Simulation summary

Task: estimate the r2SCAN-L result for a neutral missing P atom (site 3 of 3) in In4 N1 P3 (P3m1) (32-atom cell, from the pure elements) (remark: doubtful).
Answer: formation energy E_f 2.10 eV

Q: What does SevenNet-l3i5 (machine-learned potential) give for the neutral H interstitial in Cu1 Ga5 O8 (F-43m) (28-atom cell, from the pure elements)?
A: The formation energy E_f is 0.62 eV.

Q: What does LDA give for a neutral Te interstitial in Bi1 Li2 Te4 Y1 (P2/m) (32-atom cell, from the pure elements) (remark: doubtful: it includes the strain energy of another functional's geometry)?
A: The formation energy E_f is 0.97 eV.

Task: estimate the r2SCAN result for a neutral missing Ga atom (site 3 of 3) in Al3 Ca2 Ga4 Zn1 (P-4m2) (30-atom cell, from the pure elements).
Answer: formation energy E_f 1.60 eV

Task: estimate the r2SCAN result for a neutral Ni vacancy (next to 4 Fe and 8 Ni) in FeNi6Ge (P4/mmm) (32-atom cell, from the pure elements).
Answer: formation energy E_f 1.96 eV

Task: estimate the SevenNet-0 (machine-learned potential) result for neutral antisite Sb on the In sublattice (site 7 of 8) in ordered InP0.875Sb0.125 (R3m) (48-atom cell, from the pure elements).
Answer: formation energy E_f 0.71 eV

Task: estimate the PBEsol result for a neutral Te vacancy (site 3 of 3) in Sc5SbTe5 (P-1) (33-atom cell, from the pure elements).
Answer: formation energy E_f 3.64 eV

Task: estimate the TM result for neutral antisite In on the Ga sublattice (site 2 of 2) in Al3 Ga2 In2 P7 (P1) (28-atom cell, from the pure elements) (remark: doubtful: it includes the strain energy of another functional's geometry).
Answer: formation energy E_f 0.36 eV

Q: What does r2SCAN+D3(BJ)-ATM give for a neutral Zn vacancy in MgZn4 (C2/m) (30-atom cell, Zn-rich) (remark: doubtful)?
A: The formation energy E_f is 0.47 eV.

Task: estimate the mBEEF result for a neutral missing Pt atom (site 3 of 3) in Ga3 Pd1 Pt4 Sr2 (P-4m2) (30-atom cell, from the pure elements) (remark: doubtful: it includes the strain energy of another functional's geometry).
Answer: formation energy E_f 0.98 eV

Task: estimate the TM result for a neutral missing Sn atom (site 7 of 7) in Si5 Sn7 (Pm) (24-atom cell, Si-rich) (remark: doubtful: it includes the strain energy of another functional's geometry).
Answer: formation energy E_f 2.79 eV

Q: What does r2SCAN+SOC give for neutral antisite La on the Ca sublattice in Ca1 La1 N4 (C2) (24-atom cell, from the pure elements) (remark: doubtful: it includes the strain energy of another functional's geometry)?
A: The formation energy E_f is -1.25 eV.

Q: What does rVV10 give for neutral antisite S on the Mo sublattice (site 2 of 3) in Mo3 S5 Se3 Ti1 (Cm) (24-atom cell, from the pure elements) (remark: doubtful: this method may have relaxed the cell to another structure than the given one)?
A: The formation energy E_f is 5.20 eV.

Task: estimate the LDA result for a neutral Ga vacancy (next to 3 N) in Ga3N2P (P3m1) (24-atom cell, from the pure elements) (remark: doubtful: it includes the strain energy of another functional's geometry).
Answer: formation energy E_f 4.68 eV

Task: estimate the r2SCAN result for a neutral missing Ga atom in Au1 Ga1 Sc1 (P63/mmc) (36-atom cell, from the pure elements) (remark: doubtful).
Answer: formation energy E_f 1.71 eV

Q: What does r2SCAN give for neutral antisite Sn on the Ti sublattice (11-fold site) in Ga1 Sn2 Ti6 (P31m) (27-atom cell, from the pure elements)?
A: The formation energy E_f is 1.79 eV.

Task: estimate the SOGGA11 result for a neutral missing O atom in lutetium phosphate (I41/a) (24-atom cell, from the pure elements) (remark: doubtful: it includes the strain energy of another functional's geometry).
Answer: formation energy E_f 4.03 eV

Q: What does PBEsol give for a neutral missing Cu atom in Cu2 Ni5 Ti1 (I4/mmm) (32-atom cell, from the pure elements)?
A: The formation energy E_f is 1.63 eV.

Task: estimate the r2SCAN result for a neutral O interstitial in MoPd2 (I4/mmm) (27-atom cell, Pd-rich).
Answer: formation energy E_f -0.64 eV

Task: estimate the PBEsol result for a neutral missing Pt atom in Ga1 Pt1 Zr1 (P63/mmc) (36-atom cell, from the pure elements).
Answer: formation energy E_f 2.57 eV

Task: estimate the r2SCAN result for a neutral missing Te atom (6-fold site) in Ag1 Sc1 Te2 (R3m) (28-atom cell, from the pure elements).
Answer: formation energy E_f 2.09 eV

Q: What does N12 give for neutral antisite Ti on the Ru sublattice in O6 Ru1 Ti2 V1 (R3) (40-atom cell, from the pure elements) (remark: doubtful: it includes the strain energy of another functional's geometry)?
A: The formation energy E_f is -5.12 eV.

Q: What does PET-OMat-S (machine-learned potential) give for a neutral missing Ca atom (site 1 of 3) in Ca5 Ge1 Pd2 (Fmmm) (32-atom cell, from the pure elements) (remark: doubtful: a label or description may not fit the structure that was computed)?
A: The formation energy E_f is 1.08 eV.

Q: What does PBEsol give for a neutral Te vacancy (next to 2 Bi and 4 In) in In3BiTe4 (I4/mmm) (32-atom cell, from the pure elements)?
A: The formation energy E_f is 1.21 eV.